Within DFT-PBEsol, W diffusion along the (11-23)[1-100] symmetric tilt grain boundary in hcp Ru (remark: the same calculation in r2SCAN missed its lab check; may depend on the cell's width) is found to have an activation energy for migration of the W interstitial or interstitialcy along [11-2-2] of 1.60 eV.